When Ag2AlMn2S6(010) surface (#12) (15.2 Å thin film) is calculated with GGA-PBEsol, the magnetization M is 0.52 μ_B/atom. We ran GGA-PBEsol on a (11-20) film of GdB2 (about 8 Å thick, with Sc for the outermost Gd) and found that its magnetization M is 1.42 μ_B/atom. We ran GGA-PBEsol on a film, in (101) orientation, of Co2MoTi3 (approximately 9 Å thick, {310} in cubic notation, with rhodium replacing the outermost cobalt) and found that its magnetization M is 0.16 μ_B/atom. When a 2D slab of Br3Nd (#63) (2-layer-thick film) is calculated with HSE03, the magnetization M is 0.75 μ_B/atom. We ran HSE06 hybrid DFT on a film, in (100) orientation, of Co3Ru2 (approximately 11 Å thick, {211} in cubic notation, with iron replacing the outermost ruthenium) and found that its magnetization M is 1.91 μ_B/atom. We ran r2SCAN meta-GGA on a film, in (100) orientation, of MnNSiY (approximately 7 Å thick, indexed in the ordered unit cell, with Co on the outermost Mn sites) and found that its magnetization M is 0.36 μ_B/atom. We ran WC on a film, in (001) orientation, of SnTiZr (slab thickness of about 8 Å, surface indexed in the ordered cell) and found that its magnetization M is 0.19 μ_B/atom. We ran GGA-PBEsol on a film, in (0001) orientation, of Ru3Ta (approx. thickness 9 Å, Co instead of the outermost Ru) and found that its magnetization M is 0.39 μ_B/atom. We ran HSE06 hybrid DFT on a film, in (100) orientation, of BFeIr (approximately 8 Å thick, indexed in the ordered unit cell, with Ru on the outermost Fe sites) and found that its magnetization M is 0.88 μ_B/atom. When CoMgSn (#129) is calculated with HSE06 hybrid DFT, the magnetization M is 0.59 μ_B/atom. When Fe2MnPt8(100) surface (#12) (13.3 Å thin film) is calculated with r2SCAN+rVV10, the magnetization M is 1.22 μ_B/atom. When Fe2HfSi2(010) surface (#57) (13.9 Å thin film) is calculated with optB86b-vdW, the magnetization M is 0.18 μ_B/atom. We ran r2SCAN meta-GGA on CoCu2(001) surface (#139) (5.5 Å thin film) and found that its magnetization M is 0.59 μ_B/atom. When AuFeO6Sr2(11-20) surface (#148) (11.2 Å thin film) is calculated with GGA-PBEsol (remark: not the ground state), the magnetization M is 0.35 μ_B/atom. When the (0001) surface of U2N3 (P-3m1) (17.0 Å film) is calculated with r2SCAN meta-GGA, the magnetization M is 0.60 μ_B/atom. We ran PBEsol+U on the (10-10) surface of Rb2PuCl6 (P-3m1) (18.8 Å film) and found that its magnetization M is 0.44 μ_B/atom. When AlMnSi(110) surface (#107) (10.6 Å thin film) is calculated with rVV10, the magnetization M is 0.26 μ_B/atom. We ran HSEsol on a sheet of MnTa2F12 (P-1) (2 layers) and found that its magnetization M is 0.33 μ_B/atom. We ran BEEF-vdW on Au3MnNi6Pd2 (#25) and found that its magnetization M is 0.59 μ_B/atom. When Al5Co2CuRu2(110) surface (#123) (4.2 Å thin film) is calculated with r2SCAN meta-GGA (remark: doubtful), the magnetization M is 0.32 μ_B/atom. We ran BEEF-vdW on a film, in (11-20) orientation, of AlCoIr2 (approx. thickness 8 Å, Ag instead of the outermost Al) and found that its magnetization M is 0.38 μ_B/atom. We ran HSE12 on Gd2S3 (Pnma) and found that its magnetization M is 2.80 μ_B/atom. When B2 AsNp(110) surface (9.7 Å thin film) is calculated with MS-PBEl, the magnetization M is 2.03 μ_B/atom. When Co3Ni3V (#176) is calculated with DFT-LDA, the magnetization M is 0.73 μ_B/atom. We ran GGA-PBEsol on the (100) surface of MnFeHfSi2 (I-4m2) (3.7 Å film) and found that its magnetization M is 0.60 μ_B/atom. We ran r2SCAN+rVV10 on Al5CoTaTi3(110) surface (#99) (7.9 Å thin film) and found that its magnetization M is 0.28 μ_B/atom. When CoRh4 (#87) is calculated with GGA-PBEsol, the magnetization M is 0.39 μ_B/atom. We ran GGA-PBEsol on CoPdTi2(110) surface (#123) (7.9 Å thin film) and found that its magnetization M is 0.00 μ_B/atom. When AlFe2Pt3(010) surface (#65) (11.7 Å thin film) is calculated with r2SCAN meta-GGA, the magnetization M is 1.17 μ_B/atom. We ran r2SCAN meta-GGA on Co2NiY3(110) surface (#123) (7.0 Å thin film) and found that its magnetization M is 0.21 μ_B/atom. When a film, in (11-20) orientation, of CoFe6 (slab thickness ca. 10 Å, Miller indices {321} referred to the underlying cubic lattice) is calculated with GGA-PBEsol, the magnetization M is 2.39 μ_B/atom. We ran rVV10 on Co6MgScTi4 (#139) and found that its magnetization M is 0.26 μ_B/atom.